Within HSE06, Fr4TlIBr4 [P4mm, No. 99] is found to have a theoretical band gap of 3.16 eV.
CsInO2 [R-3m] was studied in DD-r2SCANH with spin-orbit coupling, where its theoretical band gap equals 4.59 eV.